* amorphous form of InGaZnO<sub>4</sub>, Ga atom (bonded to 4 O; 2.64 Å from the defect) at interstitial H (charge -1; as H on metal; nearest metals Ga at 1.6 Å, Ga at 2.6 Å, In at 2.7 Å, Zn at 2.9 Å and Ga at 3.0 Å): HSE06 on r2SCAN geometries (remark: such values missed their lab check; a learned potential made the glass; usually not the lowest form at this charge; the sign means little, as η is near 1) quadrupole coupling C_Q of ⁷¹Ga -19.6 MHz